Simulation summary

With DFT (PBEsol), we obtain for $\mathrm{Sn_{Al}}$ (site 1 of 2) in tetragonal gallium aluminum arsenide (GaAl$_3$As$_4$) [I$\bar{4}$2m] (1 in 15) (remark: doubtful) a substitutional energy of 1.6 eV.
With AM05, we obtain for $\mathrm{H_{O}}$ in orthorhombic Ba$_3$SiO [Imma] (1 in 6) a substitutional energy of 4.9 eV.
With r2SCAN meta-GGA, we obtain for $\mathrm{Y_{Ca}}$ in rhombohedral Ba-Ca compound BaCa [R$\bar{3}$m] (1 in 16) a substitutional energy of 0.7 eV.
Calculations on Si substituting for Al in Cu9GaAl2 [P4/mmm] (1 in 8) with r2SCAN+SOC (remark: doubtful: it includes the strain energy of another functional's geometry) yield a substitutional energy of 0.6 eV.
Calculations on P substituting for Ge (site 3 of 10) in Ge10Si5C [Pm] (1 in 20) with r2SCAN meta-GGA yield a substitutional energy of -0.1 eV.
Calculations on $\mathrm{Sn_{As}}$ (6-fold site) in monoclinic BaAs$_2$O$_6$ [C2/c] (1 in 8) with mBEEF (remark: doubtful: it includes the strain energy of another functional's geometry) yield a substitutional energy of 1.0 eV.
With r2SCAN meta-GGA, we obtain for V substituting for Re in Ba2CaReO6 [I4/m] (1 in 4) a substitutional energy of -2.8 eV.
With HSE06 hybrid DFT, we obtain for Pd substituting for Au in Nb6RhAu [Pm-3] (1 in 4) (remark: doubtful: it includes the strain energy of another functional's geometry) a substitutional energy of -0.4 eV.
Calculations on $\mathrm{Cr_{Fe}}$ (next to 2 Co, 4 Fe, 2 Ni and 4 Pt) in orthorhombic Fe-Co-Pt-Ni compound Fe$_6$Co$_3$Pt$_4$Ni$_3$ [Cmmm] (1 in 12) with SOGGA11 (remark: doubtful: it includes the strain energy of another functional's geometry) yield a substitutional energy of 0.1 eV.
Calculations on $\mathrm{Lu_{Sc}}$ (next to 2 In and 10 Sc) in cubic Sc-In compound Sc$_7$In [Fm$\bar{3}$m] (1 in 28) with HSE06 hybrid DFT yield a substitutional energy of 0.1 eV.
Calculations on $\mathrm{Ni_{Ir}}$ in tetragonal yttrium iridium aluminum silicide (YIrAl$_4$Si$_2$) [P4/mmm] (1 in 4) with DFT (PBEsol) yield a substitutional energy of 1.1 eV.
With BEEF-vdW, we obtain for $\mathrm{Ta_{W}}$ (site 1 of 2) in tetragonal Mg-W-Ir compound MgW$_4$Ir$_5$ [P4/mmm] (1 in 16) (remark: doubtful: it includes the strain energy of another functional's geometry) a substitutional energy of -0.6 eV.